Computed values

| Crystal | Space group | System | Method | Remark | Result |
|---|---|---|---|---|---|
| w-AlN | - | O$_{\mathrm{i}}$ defect, charge 0, Cs symmetry, atom: the defect's O, with 1 N and 2 Al as neighbours | r2SCAN | - | on-site IFC along the stiffest principal axis (rest of the lattice fixed) 44.5 eV/Å²; middle eigenvalue of the on-site force-constant matrix with all other atoms held fixed 19.0 eV/Å²; on-site IFC (softest axis, other atoms fixed) 3.18 eV/Å² |
| 4H-SiC | - | H$_{\mathrm{i}}$–V$_{\mathrm{C}}$ complex, 4H polytype, charge +3, C1 but nearly Cs symmetry, atom: the defect's H, with 2 Si as neighbours | r2SCAN | - | on-site IFC along the stiffest principal axis (rest of the lattice fixed) 3.23 eV/Å²; middle eigenvalue of the on-site force-constant matrix with all other atoms held fixed 2.08 eV/Å²; on-site IFC (softest axis, other atoms fixed) 1.29 eV/Å²; decrease in harmonic zero-point energy on replacing hydrogen with deuterium 40 meV |
| cubic diamond (C) | - | N$_{\mathrm{C}}$–As$_{\mathrm{C}}$ complex, charge 0, Cs symmetry, atom: the defect's N, with 2 C and 1 As as neighbours | r2SCAN | further local modes may be missing | on-site IFC along the stiffest principal axis (rest of the lattice fixed) 69.4 eV/Å²; middle eigenvalue of the on-site force-constant matrix with all other atoms held fixed 63.7 eV/Å²; on-site IFC (softest axis, other atoms fixed) 16.6 eV/Å² |
| monoclinic HfO2 | P21/c | Si on Hf's site next to interstitial H, charge +1, C1 symmetry, atom: the defect's H, with 1 O and 1 Hf as neighbours | r2SCAN | - | on-site IFC along the stiffest principal axis (rest of the lattice fixed) 37.4 eV/Å²; middle eigenvalue of the on-site force-constant matrix with all other atoms held fixed 4.23 eV/Å²; on-site IFC (softest axis, other atoms fixed) 2.33 eV/Å²; decrease in harmonic zero-point energy on replacing hydrogen with deuterium 89 meV |
| β-Si$_3$N$_4$ | - | N$_{\mathrm{i}}$ defect, charge +2, Cs symmetry, atom: the defect's N, with 1 N and 1 Si as neighbours | r2SCAN | - | on-site IFC along the stiffest principal axis (rest of the lattice fixed) 114.9 eV/Å²; middle eigenvalue of the on-site force-constant matrix with all other atoms held fixed 5.85 eV/Å²; on-site IFC (softest axis, other atoms fixed) 5.55 eV/Å² |
| HfZrO4 | Pc | La on Hf's site next to interstitial H, polar orthorhombic phase, Hf and Zr in alternate (001) planes, charge 0, C1 symmetry, atom: the defect's H, with 1 O, 1 Zr, 1 Hf and 1 La as neighbours | r2SCAN | - | on-site IFC along the stiffest principal axis (rest of the lattice fixed) 44.8 eV/Å²; middle eigenvalue of the on-site force-constant matrix with all other atoms held fixed 3.15 eV/Å²; on-site IFC (softest axis, other atoms fixed) 1.65 eV/Å²; decrease in harmonic zero-point energy on replacing hydrogen with deuterium 89 meV |
| baddeleyite (ZrO$_2$) | - | C$_{\mathrm{O}}$–C$_{\mathrm{O}}$ complex, charge -2, at a 4-fold site of O and a 3-fold site of O, C1 symmetry, atom: one of the defect's two C, with 1 C and 4 Zr as neighbours | r2SCAN | - | on-site IFC along the stiffest principal axis (rest of the lattice fixed) 26.3 eV/Å²; middle eigenvalue of the on-site force-constant matrix with all other atoms held fixed 23.3 eV/Å²; on-site IFC (softest axis, other atoms fixed) 12.9 eV/Å² |
| monoclinic Ga$_2$O$_3$ | - | O$_{\mathrm{i}}$–H$_{\mathrm{i}}$ complex, charge +1, at a 3-fold site of O, C1 symmetry, atom: the defect's O, with 1 O, 1 H and 1 Ga as neighbours | r2SCAN | - | on-site IFC along the stiffest principal axis (rest of the lattice fixed) 38.0 eV/Å²; middle eigenvalue of the on-site force-constant matrix with all other atoms held fixed 16.3 eV/Å²; on-site IFC (softest axis, other atoms fixed) 2.72 eV/Å² |
| alpha-quartz SiO$_2$ | - | H$_{\mathrm{i}}$–C$_{\mathrm{O}}$ complex, charge 0, C1 symmetry, atom: the defect's H, with 1 C as neighbours | r2SCAN | - | on-site IFC along the stiffest principal axis (rest of the lattice fixed) 34.9 eV/Å²; middle eigenvalue of the on-site force-constant matrix with all other atoms held fixed 3.47 eV/Å²; on-site IFC (softest axis, other atoms fixed) 0.73 eV/Å²; decrease in harmonic zero-point energy on replacing hydrogen with deuterium 79 meV |
| InGaZnO4 | P2/m | N on O's site next to N on O's site, Ga and Zn ordered in rows, charge +3, C1 symmetry, atom: the other of the defect's two N, with 1 N and 1 Ga as neighbours | r2SCAN | further local modes may be missing | on-site IFC along the stiffest principal axis (rest of the lattice fixed) 90.3 eV/Å²; middle eigenvalue of the on-site force-constant matrix with all other atoms held fixed 12.7 eV/Å²; on-site IFC (softest axis, other atoms fixed) 2.83 eV/Å² |
| c-Si | - | C$_{\mathrm{i}}$–Au$_{\mathrm{Si}}$ complex, charge -2, Cs symmetry, atom: the defect's C, with 3 Si as neighbours | r2SCAN | - | on-site IFC along the stiffest principal axis (rest of the lattice fixed) 37.5 eV/Å²; middle eigenvalue of the on-site force-constant matrix with all other atoms held fixed 16.5 eV/Å²; on-site IFC (softest axis, other atoms fixed) 4.19 eV/Å² |
| rutile TiO$_2$ | - | H$_{\mathrm{i}}$ defect, charge +1, Cs symmetry, atom: the defect's H, with 1 O and 1 Ti as neighbours | r2SCAN | the perfect host has unstable modes in r2SCAN | on-site IFC along the stiffest principal axis (rest of the lattice fixed) 43.5 eV/Å²; middle eigenvalue of the on-site force-constant matrix with all other atoms held fixed 3.92 eV/Å²; on-site IFC (softest axis, other atoms fixed) 1.93 eV/Å²; decrease in harmonic zero-point energy on replacing hydrogen with deuterium 91 meV |